one additional O atom incorporated in an amorphous Ru50Ta50 matrix, single cell, lowest-energy site, Ta neighbors at 2.04, 2.10, 2.11 and 2.13 Å | r²SCAN (remark: a learned potential made the glass) | O vibrational frequency (frozen host, lowest of three modes) 387 1/cm | second-highest of the three vibrational frequencies of O in the frozen host 419 1/cm | O vibrational frequency (frozen host, highest of three modes) 496 1/cm
porous carbon-doped oxide (SiCOH) with a methyl-to-silicon ratio of 2:3 (Si27C18O45H54 supercell), reaction Si-CH3 + H2 → Si-H + CH4 of one molecule with one Si-CH3 bond, attack on Si bonded to 3 O and 1 C, cleaving one typical 1.84 Å bond to C that carries 3 H and 1 Si, at 111°, 111° and 111° to that bond | rev-vdW-DF2 on r2SCAN+rVV10 geometries (remark: the same calculation in r2SCAN+rVV10 missed its lab check on reaction energies; the glass is a bond-switching model) | reaction energy (relative to the gas-phase molecule and pristine glass, by-product in the gas phase, negative if exothermic) 0.03 eV